DFT results

PBEsol gives Sb incorporated on the Ge sublattice (SbGe) in As4Cd2Ge [Pnma, No. 62] (substitution level 1/4) (remark: doubtful) a substitution energy of 0.7 eV. r²SCAN predicts that Ga incorporated on the Si sublattice (GaSi) (site 2 of 2) in ordered Ti5Ge1.5Si1.5 [Amm2, No. 38] (substitution level 1/6) has a substitution energy of 0.8 eV. HSE06 predicts that As incorporated on the Sn sublattice (AsSn) (10-fold site) in Au3In3PdSn2 [P3m1, No. 156] (substitution level 1/8) has a substitution energy of 0.6 eV. HSE06 predicts that Ge substituting for Al in InAlS2 [Ima2] (1 in 8) (remark: doubtful: it includes the strain energy of another functional's geometry) has a substitution energy of 3.3 eV. r²SCAN gives Ti incorporated on the Sc sublattice (TiSc) (site 2 of 3) in Ir3Sc5 [P-1, No. 2] (substitution level 1/20) a substitution energy of 0.6 eV. AM05 gives Nb incorporated on the Si sublattice (NbSi) in FeSi2 [P4/mmm, No. 123] (substitution level 1/16) (remark: doubtful: it includes the strain energy of another functional's geometry) a substitution energy of 1.5 eV. optPBE-vdW gives Cd incorporated on the Ca sublattice (CdCa) (16-fold site) in Ca3PdZn8 [C2/m, No. 12] (substitution level 1/9) a substitution energy of 0.6 eV. PBEsol gives Hf substituting for Ca in CaPd4Bi2 [P42/mnm] (1 in 4) a substitution energy of 1.2 eV.